We ran DFT (r2SCAN) on the (100) surface of Ba₂₄AgN₈F₂₃ (space group Cm) (remark: perhaps lowered by a distortion) and found that its surface energy σ is 0.34 J/m².
We ran r²SCAN+rVV10 on Mg2BeTe3 (space group Cmc21) and found that its net magnetization is 0.00 μB per atom.
We ran hybrid DFT (HSE06) on CsSr₃Cu₁₁AuO₁₆ (space group C2/m) and found that its E_f is -1.06 eV atom⁻¹.
We ran DFT (r2SCAN) on AcNi₂As₂ (space group Pnma) and found that its E_f is -0.88 eV atom⁻¹.